{"formula": "dried amorphous SiO2, with strained, exposed Si and 1.4 free OH per nm²", "case": "reaction SiMe3(NMe2) → SiMe3* + NMe2* (opening one of the surface's Si-O bonds; SiMe3(NMe2) = (dimethylamino)trimethylsilane), 1.45 nm² cell, gas at 10 Pa", "xc": "transition-state theory on ωB97M-V//r²SCAN+rVV10", "remark": "r2SCAN+rVV10 missed its lab check on sticking probabilities; a lower path may exist; an unconfirmed saddle; one patch of a glass that a learned potential made; the slab has a lower form; with estimated vibrations", "log10 of the site-normalised net rate (s⁻¹) at 150 °C, parallel reactions not considered": 3.8, "log10 of the site-normalised net rate (s⁻¹) at 250 °C, parallel reactions not considered": 4.3, "log10 of the site-normalised net rate (s⁻¹) at 350 °C, parallel reactions not considered": 4.3, "log10 of the site-normalised net rate (s⁻¹) at 450 °C, parallel reactions not considered": 4.2}
{"formula": "amorphous InGaZnO4 (cooled at 3 K/ps)", "case": "Ga atom (bonded to 4 O at 1.83 to 1.88 Å) (the lower in coupling of 2 such), defect-free, quenched sample 8", "xc": "HSE06 on r²SCAN geometries", "remark": "such values missed their lab check; a learned potential made the glass", "⁷¹Ga quadrupole coupling constant (C_Q) [MHz]": -16.3}
{"formula": "GaN", "case": "point defect Li_Ga", "xc": "HSE06 hybrid DFT", "remark": "this charge state isn't settled", "d_NN(Li–N) at q = 0 [Å]": 1.97, "displacement of Li from the lattice site in charge state 0 [Å]": 0.06, "d_NN(Li–N) at q = -1 [Å]": 1.97, "displacement of Li from the lattice site in charge state -1 [Å]": 0.17, "d_NN(Li–N) at q = -2 [Å]": 2.00, "displacement of Li from the lattice site in charge state -2 [Å]": 0.01}
{"formula": "aqueous conversion of [Fe(CN)4(H2O)2]²⁻ (octahedral, singlet, ligand bound by 4 C) to [Fe(CN)4]²⁻ (tetrahedral, quintet, ligand bound by 4 C)", "case": "balanced by liquid water; ligand, in any protonation state: cyanide", "xc": "r²SCAN-D4/SMD//B3LYP-D4 with no outer waters", "remark": "not checked against measurements; a species may have a lower form", "standard Gibbs free energy change at 25 °C [kJ mol⁻¹]": 49.5}